Simulation summary

crystal; case; theory; remark; thermochemical reaction threshold ΔE(0 K) [eV]
the gas-phase dissociative ionization e⁻ + InMe(dmp) → In(dmp) + CH3⁺ + 2 e⁻; dmp: 3-dimethylaminopropyl; PBE0-D3(BJ)//ωB97X-D3(BJ); not checked against measurements; 11.25